crystal; space group; system; method; result; measured
rock-salt thallium monobromide; -; +2.4% [001] uniaxial strain, lateral dimensions fixed; GGA-PBE; "total energy per atom referenced to zero strain 2.105 meV atom⁻¹; uniaxial stress (tension positive) 0.686 GPa"; -
Ge3Si3Ta10; Fmm2; -; PET-OMat-S (machine-learned potential); cell volume per atom 16 Å³/atom; -
hexagonal close-packed lanthanum metal; -; -; GGA-PBEsol; "lattice parameter a 3.666 Å; lattice constant c 5.933 Å; crystallographic density D_x 6.679 g/cc; average nearest-neighbour interatomic distance 3.644 Å; shortest La–neighbor distance in the first coordination shell 3.644 Å; longest La bond length in the first coordination shell 3.666 Å"; La (α, double hcp, P63/mmc): density = 6.146 g/cm³
CoGeRuSi; P4mm; -; rev-vdW-DF2; cell volume per atom 13 Å³/atom; -
Cd2LiRu; Fm-3m; -; DFT-LDA; ⟨v_F⟩ 4.861 10⁵ m/s; -
Hf2WVO8; C2/m; -3% biaxial strain in the (001) plane, other dimensions held; GGA-PBE; total magnetic moment per atom 0.2 μ_B/atom; -
CoSBr; Pmmn; -; rVV10; total magnetic moment per atom 0.0 μ_B/atom; -
C2InV; P6_3mc; -; GGA-PBEsol; E_f 0.7 eV/atom; -
Ge6N11Y3; P4bm; +1.5% biaxial strain parallel to (001); GGA-PBEsol; "total energy per atom referenced to zero strain 3.521 meV atom⁻¹; direction-averaged in-plane stress σ_ip (positive for tension) 3.089 GPa"; -
C2/c iron(II) metasilicate clinopyroxene; -; ferromagnetic configuration; LDA+U; largest local spin magnetic moment μ_spin 3.592 μB; -
N2NbTa; P-3m1; -; GGA-PBEsol; "lattice parameter a 2.944 Å; lattice constant c 11.29 Å; crystallographic density D_x 11.83 g/cc; average nearest-neighbour interatomic distance 2.194 Å"; -
Al2AsGaSb2; Imm2; -; GGA-PBE; "harmonic mean of the directional hole effective masses 0.103 m_e; G_H 31.71 GPa; VRH Young's modulus 79.09 GPa"; -
HNaO4Te; P2_1/c; in the unit cell of NaHSeO4; HSE06@PBE; calculated E_gap 4.3 eV; -
Ga3InS4; P3m1; +3% [1-100] uniaxial strain, lateral dimensions fixed; PBE+D3(BJ); "total energy per atom referenced to zero strain 5.706 meV atom⁻¹; uniaxial stress (tension positive) 2.786 GPa"; -
Ge11Sn5; Pmm2; +1.5% biaxial strain parallel to (010); GFN1-xTB (tight binding); cell volume per atom 27 Å³/atom; -
Al8Eu3GaRu3; P4/mmm; -; PBE+U; cell volume per atom 19 Å³/atom; -
dibismuth tritelluride; -; isolated sheet; r2SCAN+D3(BJ); E_vac − E_CBM 4.2 eV; -
MoSe4W; P-6m2; +0.75% biaxial strain parallel to (0001); DFT-LDA; "total energy per atom referenced to zero strain 1.438 meV atom⁻¹; direction-averaged in-plane stress σ_ip (positive for tension) 1.761 GPa"; -
Cs2O; -; sheet; HSE; calculated smallest direct gap 1.977 eV; -
GeIrLa; I4_1md; in the unit cell of LaAlGe; r²SCAN; "average nearest-neighbour interatomic distance 2.732 Å; mean Ir-site bond distance (CN = 3) 2.494 Å"; -
hexagonal gadolinium sesquioxide; P-3m1; +2.4% [0001] uniaxial strain, lateral dimensions fixed; GGA-PBE; calculated E_gap 2.9 eV; unstrained Gd2O3 (bixbyite, Ia-3): band gap = 5.3 eV
O6Pb2SnTi; R3m; -; GLLB-SC; calculated E_gap 4.2 eV; -
AlGa5N6; P-6m2; -; HSE06@PBE; calculated smallest direct gap 2.913 eV; -
LaCu2InO4; C2/m; -; GGA-PBE; calculated E_gap 1.1 eV; -